Calculated properties

Within r2SCAN, ThIrSi (space group No. 109) is found to have a total magnetic moment per atom of 0.00 Bohr magnetons per atom.